| Formula | Case | Method | Remark | Result |
|---|---|---|---|---|
| BPSG with an atomic ratio B:P:Si = 3:2:14 (modeled as Si28B6P4O75) | reaction Si-O + H2S → Si-SH + H-O of one molecule with one Si-O bond, at one 1.62 Å bond picked as typical, with the attacked Si bonded to 4 O, and the leaving O to 2 Si at an angle of 143° to the bond, in the product | r2SCAN+rVV10 | the glass is a bond-switching model | distance from the attacked Si to the leaving O 2.77 Å; distance from the attacked Si to the molecule's S 2.11 Å; distance from the molecule's S to the transferred H 3.46 Å; distance from the leaving O to the transferred H 0.98 Å |
| amorphous SiOₓ with x = 1.75 (modelled as Si40O70) | reaction Si-O + H2 → Si-H + H-O of one molecule with one Si-O bond, at one 1.65 Å bond picked for a low transition state, with the attacked Si bonded to 2 O and 2 Si, and the leaving O to 2 Si at an angle of 146° to the bond, with the molecule beside it, before it reacts | r2SCAN+rVV10 | the glass is a bond-switching model | distance from the attacked Si to the leaving O 1.65 Å; distance from the attacked Si to the molecule's attacking H 4.32 Å; distance from the molecule's attacking H to the transferred H 0.74 Å; distance from the leaving O to the transferred H 3.46 Å |